Computed values

At the r2SCAN meta-GGA level, FeCoAs [P-62m] (remark: the magnetic order is undecided) shows a maximum local magnetic moment of 2.81 μ_B, a net magnetization of 0.00 T, an absolute value of the spin polarization at E_F of 0.00 % and a FM stabilisation energy against the most favourable competing order of -5 meV per magnetic atom. At the r2SCAN+rVV10, at 300 K with vibrations level, V(PO4)F [C2/c] shows a vibrationally corrected r²SCAN volume at 300 K of 11.42 Å^3/atom. According to r2SCAN+rVV10, the (021) surface of NbTe₅ [Cmcm] has a γ_surf of 0.26 J/m2. According to r2SCAN+rVV10, the (001) surface of NaCuTe [P4/nmm] has an ionization potential of 2.90 eV.